Computed values

zircon-type hafnium(IV) silicate, Au dopant on a Hf site, in the growth that favours it most, with chemical potentials relative to the elements of 0 eV for Au and -9.45 eV for Hf; r²SCAN with HSE06 band edges (remark: not checked against measurements); formation energy with Fermi level at valence band top (charge +3): 4.62 eV; formation energy with Fermi level at valence band top (charge +2): 4.99 eV; formation energy with Fermi level at valence band top (charge +1): 4.93 eV; formation energy with Fermi level at valence band top (charge 0): 5.82 eV; formation energy with Fermi level at valence band top (charge -1): 7.63 eV; formation energy with Fermi level at valence band top (charge -2): 10.52 eV
zinc-blende GaP (F-43m), interstitial B, in the growth that favours it most, with chemical potentials relative to the elements of -0.2 eV for B; r²SCAN with HSE06 band edges (remark: a lower state may be missing; not checked against measurements); formation energy with Fermi level at valence band top (charge -3): 10.77 eV; formation energy with Fermi level in mid gap: 4.28 eV
periclase (magnesium monoxide), Bi dopant on a Mg site, in the growth that favours it most, with chemical potentials relative to the elements of 0 eV for Bi and -3.81 eV for Mg; r²SCAN with HSE06 band edges (remark: not checked against measurements); formation energy with Fermi level at valence band top (charge -2): 19.38 eV; formation energy with Fermi level at valence band top (charge -3): 26.53 eV
magnesium zinc selenide (MgZnSe2) (No. 115), Na interstitial, an ordered alloy, in the growth that favours it most, with chemical potentials relative to the elements of -1.12 eV for Na; r²SCAN+rVV10 with HSE06 band edges + a hydrogenic model with r²SCAN's band mass (remark: a lower state may be missing; not checked against measurements); formation energy with Fermi level at valence band top (charge 0): 2.16 eV